When Ru(acac)3 adsorbed on Ru/Si-terminated CsCl-type RuSi(110) (acac: acetylacetonate) is calculated with rev-vdW-DF2, the d(Ru–C) in the adsorbate is 2.14 angstrom. We ran HSE06 (relaxed in HSE06) + transition-state theory with r²SCAN prefactors on H interstitial in amorphous In-Ga-Zn-O (In:Ga:Zn = 4:2:3) (simulation cell of 168 atoms, sample ID 5) (remark: a learned potential made the glass; the activation energy is too high, to judge by measurements; the highest saddle's energy is only estimated) and found that its Arrhenius activation energy of the defect diffusivity (q = +1, 100–400 °C) is 1.49 eV and its common logarithm of the pre-exponential diffusion constant D₀ in cm² s⁻¹, charge state +1, 100 to 400 °C is -0.1. When AlHMe2 adsorbed on a free monolayer of MoS2 (coverage 0.72 per nm², intact) is calculated with r²SCAN+rVV10, the net Bader charge of the adsorbate is 0.05 e and the VL shift upon adsorption is 0.24 eV. When SiH$_3$(NiPr$_2$) adsorbed on Si-CH$_3$-terminated a-SiO$_2$ (4.1 Si-CH$_3$ nm⁻²) (associative (non-dissociative) adsorption at 0.69 nm⁻²) is calculated with r²SCAN+rVV10 (remark: one small patch, and a learned potential made the glass), the shortest nonbonded H···O distance between adsorbate H and surface O is 2.48 angstrom and the maximum change in Si–H bond length upon adsorption is -0.012 angstrom. We ran HSE06 ΔSCF on r²SCAN geometries on an In atom (with a share of the trapped electrons; neighbours O at 2.06, 2.11 and 2.41 Å; nearest metal Zn at 2.57 Å; 2.63 Å from the defect) at interstitial H (charge -1; as a hydroxyl; nearest metals Zn at 2.4 Å, Zn at 2.4 Å, In at 2.6 Å, Zn at 2.7 Å and Zn at 2.7 Å) in amorphous indium gallium zinc oxide with an atomic ratio of In:Ga:Zn = 1:3:6 (remark: not checked against measurements; a learned potential made the glass; metals trap two of the electrons, and in HSE06 such forms are almost never as stable as charge +1; without the cell's charged background, about 0.2 eV higher per unit of positive charge) and found that its XPS chemical shift ΔE$_b$ of the In 3d level relative to its mean in the defect-free film is -0.39 eV. When a defect pair of a W substitutional on In and a Zn antisite on the Ga site in InGaZnO$_4$ [P2/m] (Ga and Zn ordered in rows, charge +2, on the In site with 6 O at 2.15 to 2.21 Å, atom: Zn with 5 O at 1.96 to 2.18 Å, part of the defect) is calculated with HSE06 ΔSCF on r²SCAN geometries (remark: such values missed their lab check, which had only other elements), the Zn 2p binding energy shift with respect to the pristine bulk is 0.32 eV. When Cd-doped tetragonal (P42/nmc) HfO$_2$ with Cd on 9.38% of cation sites and compensating vacancies on 4.69% of O sites (cell and ions relaxed to zero stress, single Hf$_{29}$Cd$_3$O$_{61}$ SQS cell) is calculated with r²SCAN+rVV10 (remark: the tetragonal cell is distorted, and is tetragonal only on average), the average Bader charge per Cd atom is 1.35 e, the average Bader charge per Hf atom is 2.73 e and the average Bader charge per O atom is -1.36 e. When the model's 13 N atoms bonded to five Ti and one Zr in the electrode in a stack of TiN(001)–monoclinic ZrO$_2$(010)–TiN(001) sandwich structure is calculated with PBEsol on r²SCAN geometries (remark: atoms' shifts narrowly missed their lab check; one small model of the interface; the stack has a lower, rebuilt form; the stack's own moments are left out), the mean initial-state N 1s binding energy shift relative to the electrode-interior average is 0.02 eV, the minimum N 1s initial-state CLS with respect to the average line position in the electrode interior is -0.18 eV and the max. initial-state N 1s BE shift vs. the mean BE inside the electrode is 0.22 eV. When a Zn atom (bonded to 4 O and 2 H; to 4 O without the defect; 1.89 Å from the defect) at an O vacancy holding two H (charge 0; as two H on metals; the missing O was bonded to 2 In, 1 Ga and 1 Zn; nearest metals Zn at 1.9 Å, Ga at 2.1 Å, In at 2.5 Å, In at 3.1 Å and In at 3.6 Å) in amorphous indium gallium zinc oxide with an atomic ratio of In:Ga:Zn = 3:2:1 is calculated with LAK on r²SCAN geometries (remark: such values missed their lab check; a learned potential made the glass), the zinc-67 quadrupolar coupling C_Q is 17.6 MHz. When the second intermediate in Si–O bond cleavage of SiF$_3$-OSi(OH)$_2$F (SiO$_2$ cluster model) by H$_3$PO$_4$ in water (3 further explicit waters, etchant at 1 mol/L, associative path; at this point: adduct) is calculated with B3LYP-D4/C-PCM, the distance between the central Si and the leaving O is 1.700 angstrom. When an O atom (bonded to 2 In, 1 Ga and 1 Zn at 1.87 to 2.45 Å) in amorphous In-Ga-Zn oxide (In:Ga:Zn = 3:1:2) (defect-free, quenched sample 7) is calculated with LAK on r²SCAN geometries (remark: such values missed their lab check; a learned potential made the glass), the NQCC C_Q for ¹⁷O is -2.89 MHz. We ran B2GP-PLYP-D3(BJ)//ωB97X-D3(BJ) on the gas-phase ion-pair formation e⁻ + chd → C6H7⁺ (SMILES [CH]1C=CC=CC1) + H⁻ + e⁻ (parent molecule: 1,3-cyclohexadiene) (remark: not checked against measurements) and found that its 0 K thermochemical threshold energy is 9.21 eV. We ran HSE06 hybrid DFT on an Ag substitutional on C in 4H-SiC (4H, hexagonal C site, charge state +3) (remark: from a small supercell, whose images affect the defect strongly) and found that its minimum principal value of the onsite force-constant tensor Φ$_{ii}$ of the silver atom is 11.0 eV/Å², its on-site IFC of Ag (intermediate axis) is 11.0 eV/Å² and its maximum principal value of the onsite force-constant tensor Φ$_{ii}$ of the silver atom is 14.2 eV/Å². When the gas-phase reaction Si(SiCl3)(OMe)3 → Si(OMe)3 + SiCl3 is calculated with a collision-limit estimate on r²SCAN-D4//PBE0-D3(BJ) (remark: not checked against measurements), the log10 of an upper bound on the high-pressure rate constant in s⁻¹ at 200 °C is -14.9, the log10 of an upper bound on the high-pressure rate constant in s⁻¹ at 300 °C is -8.8 and the log10 of an upper bound on the high-pressure rate constant in s⁻¹ at 400 °C is -4.5. We ran r²SCAN-D4//rev-vdW-DF2 on solid Hf(C8H8F3)2Cl2 (C8H8F3 has SMILES FC(F)(F)CC[c-]1cccc1) (molecular solid, C2/c, 2 f.u. per primitive cell, assumed isostructural with the zirconium analogue) (remark: the same calculation in rev-vdW-DF2 missed its lab check on differences between like compounds) and found that its electronic energy change on sublimation (no vibrational terms) is 142.2 kJ mol⁻¹, its ΔH$_{subl}$ at 298 K (est., static energy less 2RT) is 137.2 kJ mol⁻¹ and its van der Waals (D4) contribution to the static-lattice sublimation energy is 70.7 kJ mol⁻¹. We ran scalar-relativistic Hartree-Fock on a pair of neutral Co and Rh atoms in vacuum (most stable electronic state found, E = 0 for the dissociated atoms) (remark: not checked against measurements) and found that its two-body interaction energy at 1.3 Å separation is 31.39 eV, its two-body interaction energy at 1.4 Å separation is 21.48 eV, its two-body interaction energy at 1.5 Å separation is 14.82 eV, its two-body interaction energy at 1.6 Å separation is 10.08 eV, its two-body interaction energy at 1.8 Å separation is 4.855 eV and its two-body interaction energy at 2 Å separation is 2.073 eV. We ran PBEsol + a wind-force scattering model on the hop of a host Si atom into an adjacent Si vacancy in CoSi [P2$_1$3] (jump vector (-0.19, 0.31, 0.5) in fractional coordinates, jump length 2.71 Å) (remark: the same calculation in r2SCAN missed its lab check; the scattering model may not suit this case; may be far off, as the crystal has few carriers; not relaxed in its magnetic state; its sign is often wrong in transition metals) and found that its electron-wind coefficient K = Z*$_{wind}$ ρ for current along the jump (negative for a push along the electron flow) is 54 μΩ·cm. We ran rev-vdW-DF2 on r²SCAN+rVV10 geometries on the reaction Al-N + HCl → Al-Cl + H-N of one molecule with one Al-N bond in amorphous AlN (lowest found in a search over such bonds) (remark: the same calculation in r2SCAN+rVV10 missed its lab check on reaction energies; a learned potential made the glass; the search is unsure in glasses with a metal; the attacked bond doesn't fully break) and found that its ΔE$_{rxn}$ (vs. free molecule + empty glass, negative = favourable) is -0.61 eV. When the removal of one surface atom as SiH2(g) on silicon (100) surface, initially bare with p(2×2) buckled dimers, with 10.2 × 10¹⁴ H atoms/cm² adsorbed (periodic surface cell, 1.18 nm² in area) is calculated with HSE06//r²SCAN+rVV10 (remark: not checked against measurements; a rebuilt layer, which a real surface needn't reach; an upper bound), the removal energy at the easiest site found, with any ligands taken from the surface is 4.60 eV. When gaseous Ir(C7H9O2)3 (C7H9O2 has SMILES CC(=O)C1=C([O-])CCC1) (from the crystal with space group P21/c, 4 formula units per primitive cell, hypothetical packing copied from the Al analogue) is calculated with r²SCAN on an unrelaxed geometry taken from a crystal, the energy of the S = 1 state relative to the S = 0 state is 204 kJ/mol. When the HCHO/W(110) adsorption system is calculated with RPBE//rev-vdW-DF2 (remark: the same calculation in rev-vdW-DF2 missed its lab check on binding energies), the harmonic ΔG$_{ads}$ at 200 °C, 10 Pa is -0.39 eV, the harmonic ΔG$_{ads}$ at 300 °C, 10 Pa is -0.13 eV and the harmonic ΔG$_{ads}$ at 400 °C, 10 Pa is 0.13 eV. We ran DFT-LDA on wz-Al$_{0.83}$Sc$_{0.17}$N with a cation-site La concentration of 12.5% (cell and ions relaxed to zero stress, single Al$_{34}$Sc$_8$La$_6$N$_{48}$ SQS cell) (remark: the same calculation in HSE06 missed its lab check) and found that its theoretical bandgap energy (counting any defect levels) is 2.25 eV. When anatase TiO2 with 1 Be for Ti and 2 Sb for Ti in 8 formula units (lowest arrangement found, stress-free, space group P1) is calculated with r²SCAN+rVV10 (remark: not checked against measurements), the maximum O displacement from the ideal position is 0.37 angstrom. When the reaction Al(N(CH3)2)(EtCp)* → Al(N(CH3)2)* + (EtCp)* on Al-terminated RuAl(100) is calculated with RPBE//rev-vdW-DF2 (remark: this method puts whole depositions too far uphill), the ΔE$_r$ (each adsorbed species calculated separately) is 0.05 eV. We ran r2SCAN meta-GGA on O at an interstitial site in Al$_3$Zr [I4/mmm] (D0_23 structure) (remark: not checked against measurements) and found that its relative formation energy of O (most stable site = 0) under extreme Al-rich conditions, at which a native defect forms at no energy cost is 0.78 eV, its relative formation energy of O (most stable site = 0) under extreme Zr-rich conditions, at which a native defect forms at no energy cost is 0.00 eV and its defect formation energy relative to the lowest-energy O site, with chemical potentials halfway between their extremes is 0.00 eV. When wz-GaN with a cation-site B concentration of 4.17% (film orientation (0001), biaxial strain 0%, one Ga$_{46}$B$_2$N$_{48}$ SQS, switching path: uniform, via layered hexagonal) is calculated with r²SCAN+rVV10 (remark: this method missed its lab check; real films switch at far lower fields), the intrinsic coercive field for forward switching, from the steepest slope of the energy path is 43.0 MV/cm and the E$_c$,int from the path's maximum slope, backward direction is 43.0 MV/cm. We ran harmonic transition-state theory on RPBE//rev-vdW-DF2 on the reaction HI* → H* + I* on Ru(0001) precovered with 5.9 I per nm² (1.02 nm² cell) (remark: any barrier to entering the layer is left out; the saddle is mainly another motion than the bond's breaking) and found that its log10 of the reactive sticking probability at 300 °C, assuming no blocking by the layer is -5.5. When one substitutional iodine atom on the molybdenum sublattice 4.6 Å below the hexagonal MoSi$_2$(10-11) surface terminated by silicon is calculated with r²SCAN+rVV10 on rescaled rev-vdW-DF2 geometries (remark: the same calculation in rev-vdW-DF2 missed its lab check on pure metals; metastable, as a structure with a displaced host atom lies lower), the incorporation energy of I in place of Mo (I supplied by gaseous HI minus ½ H$_2$, displaced atom going to crystalline Mo) is 8.03 eV. We ran r2SCAN meta-GGA on an O atom (bonded to 2 Ga and 1 Zn; 3.53 Å from the defect) at interstitial H (charge +1; as a hydroxyl; nearest metals Ga at 2.4 Å, Zn at 2.5 Å, Ga at 2.9 Å, In at 3.0 Å and In at 3.0 Å) in amorphous indium gallium zinc oxide with an atomic ratio of In:Ga:Zn = 1:3:2 (remark: not checked against measurements; a learned potential made the glass; without the cell's charged background, about 0.2 eV higher per unit of positive charge; with the core hole its sign may differ) and found that its initial-state O 1s binding energy relative to the average for oxygen in the defect-free film is -0.19 eV and its initial-state contribution to the O 1s binding energy shift, referenced to the same atom with no defect present is 0.11 eV. When a defect pair of a B substitutional on Si and a missing O atom in sinoite (Si$_2$N$_2$O) (charge 0, spin 1/2, about C1 symmetry, nucleus: N with 3 Si at 1.72 to 1.74 Å, 1.74 Å from the atom with the most spin) is calculated with r²SCAN on HSE06 geometries (remark: in a test radical the isotropic part was over 25% off the all-electron value), the ¹⁴N Fermi contact hyperfine constant is 29.6 MHz and the axial part b of the ¹⁴N hyperfine interaction (A∥ = a$_{iso}$ + 2b) is 4.61 MHz. When the product complex of the gas-phase abstraction WH2Cp2 + OH → WHCp2 + H2O (spin doublet) is calculated with ωB97X-D3(BJ), the entropy difference ΔS vs. free reactants (298 K, 1 bar) is -101.2 J/(mol K), the overall charge on the first reactant's atoms by Hirshfeld (stockholder) partitioning is 0.19 e and the excess of spin-up over spin-down electrons on the first reactant's atoms is 1.00. When AlCl3 adsorbate on NH2/NH-terminated β-Si3N4(0001) (6.0 NH2 nm⁻², 6.0 NH nm⁻²) (intact molecule, surface coverage 0.67 nm^-2) is calculated with rev-vdW-DF2//r²SCAN+rVV10 (remark: not checked against measurements; counts from the monomer, though the vapour can be largely dimers), the adsorption energy, negative when adsorption is favourable is -2.18 eV.